Simulation summary

Formula	System	Functional	Remark	Isotropic ⁶⁹Ga hyperfine coupling [MHz]	Principal ⁶⁹Ga hyperfine value (smallest in size) [MHz]	Principal ⁶⁹Ga hyperfine value (middle in size) [MHz]	Principal ⁶⁹Ga hyperfine value (largest in size) [MHz]
non-crystalline Ga2O3	Ga atom (neighbours O at 1.80, 1.89, 1.90 and 1.91 Å; nearest metal Ga at 2.89 Å; 2.92 Å from the defect) at interstitial H (charge 0; as unbonded H; nearest metals Ga at 2.6 Å, Ga at 2.9 Å, Ga at 2.9 Å, Ga at 2.9 Å and Ga at 3.0 Å)	r2SCAN meta-GGA	a learned potential made the glass; the structure isn't a minimum in HSE06; this method's Ga and In couplings were 30 to 70% too small in two measured radicals; the isotropic part lacks core polarization; this form is never the stable one in HSE06	-16.1	-15.4	-16.2	-16.6
amorphous Ga-Zn mixed oxide with a molar Ga-to-Zn ratio of 5:1	Ga atom (neighbours O at 1.83, 1.89 and 1.90 Å; nearest metal Ga at 3.22 Å; 1.85 Å from the defect) with the most spin in its sphere at an O vacancy (charge +1; the missing O was bonded to 1 Ga and 2 Zn; nearest metals Ga at 1.9 Å, Zn at 2.3 Å, Zn at 2.5 Å, Ga at 3.3 Å and Ga at 3.5 Å)	r2SCAN meta-GGA	not checked against measurements; a learned potential made the glass; this method's Ga and In couplings were 30 to 70% too small in two measured radicals; the isotropic part lacks core polarization; this form is never the stable one in HSE06	2440	2370	2371	2579